{"formula": "Gd2MoO2", "sg": "I4/mmm", "xc": "DFT-PBEsol", "density of electronic states g(E) within roughly 0.2 eV on either side of the Fermi level [states/eV per atom]": 0.721, "spin polarisation in the vicinity of the Fermi level [%]": -77.61, "largest single-site spin moment (m_max) [μ_B]": 6.804}